First-principles data

## Cu diffusion along the Σ9 (221)[1-10] symmetric tilt grain boundary in fcc Au
RPBE results
remark: the same calculation in r2SCAN missed its lab check
energy of the segregated solute minus that at its most stable site in bulk Au: -0.02 eV

## gaseous Si(OMe)3(OtBu), name: (tert-butoxy)trimethoxysilane
binary-encounter-Bethe (BEB) theory on Hartree-Fock orbitals with an ωB97M-V threshold results
remark: not checked against measurements
electron collisional ionisation rate coefficient in a Maxwellian plasma with kT_e = 2 eV: 2.6e-16 m³/s
electron collisional ionisation rate coefficient in a Maxwellian plasma with kT_e = 3 eV: 2.8e-15 m³/s
electron collisional ionisation rate coefficient in a Maxwellian plasma with kT_e = 5 eV: 2.4e-14 m³/s
electron collisional ionisation rate coefficient in a Maxwellian plasma with kT_e = 10 eV: 1.5e-13 m³/s

## gas-phase Br-loss channel [VBr4]⁺ → [VBr3]⁺ + Br
ωB97M-V//ωB97X-D3(BJ) results
remark: not checked against measurements; unsure, as CCSD(T) disagrees; the double hybrid and the other functionals disagree
energy of dissociation at 0 K: 2.24 eV

## dissociative electron attachment to gas-phase AsO2(OH) yielding O⁻ and AsO(OH)
r2SCAN-D4//ωB97X-D3(BJ) results
remark: not checked against measurements
thermodynamic threshold energy at 0 K: 1.51 eV

## dissociation of adsorbed SiH2Cl2 into adsorbed SiHCl2 and H on the Si-terminated (111) surface of C54-phase TiSi2 with 8.8 preadsorbed Si atoms per nm², A = 1.36 nm²
harmonic transition-state theory on r2SCAN+rVV10//rev-vdW-DF2 results
remark: the same calculation in rev-vdW-DF2 missed its lab check on clean surfaces' barriers
log10 k_fwd (s⁻¹) at 200 °C: 3.3
log10 k_fwd (s⁻¹) at 300 °C: 4.8
log10 k_fwd (s⁻¹) at 400 °C: 5.9
log10 of the reverse rate constant in s⁻¹ at 300 °C, per site at unit coverages: -0.7
log10 γ at 300 °C, γ = reaction probability per gas-surface collision: -8.1

## amorphous GaZnO_x (Ga/Zn = 5/1), O atom (bonded to 3 Ga; 2.76 Å from the defect) at interstitial H (charge -1; as H on metal; nearest metals Ga at 1.6 Å, Ga at 2.5 Å, Ga at 2.8 Å, Ga at 3.0 Å and Ga at 3.3 Å)
r²SCAN results
remark: such values missed their lab check; a learned potential made the glass; usually not the lowest form at this charge
C_Q (e²qQ/h) of ¹⁷O: 5.39 MHz
quadrupolar asymmetry parameter η_Q: 0.83

## the reaction Co(CH2CHCH2)(CO)2* → Co(CH2CHCH2)(CO)* + CO* on Al/Co-terminated CoAl(110)
harmonic transition-state theory on r2SCAN+rVV10//rev-vdW-DF2 results
remark: the same calculation in rev-vdW-DF2 missed its lab check on barriers; the energy of spin polarization is rev-vdW-DF2's; may be too high, as its change with spin is borrowed; an earlier saddle may be higher; the slab's lower magnetic state isn't used
log10 k_fwd (s⁻¹) at 200 °C: 9.9
log10 k_fwd (s⁻¹) at 300 °C: 10.5
log10 k_fwd (s⁻¹) at 400 °C: 10.9
log10 of the reverse rate constant in s⁻¹ at 300 °C, per site at unit coverages: 8.0

## gaseous TaOF3, name: trifluorooxotantalum
r2SCAN-D4//ωB97X-D3(BJ) results
remark: not checked against measurements
vertical IP: 12.48 eV
IP_ad: 11.68 eV
EA_ad: 0.91 eV
vertical photodetachment energy of the anion: 2.29 eV